Computed values

Compound; Symmetry; Method; Result
Fe2IrGa; No. 123; r²SCAN; bulk modulus 205 GPa
TlInSiF6; No. 67; r2SCAN+rVV10; "density 5.34 g/cm³; energy above competing phases 26 meV/atom; cohesive energy 4.47 eV/atom"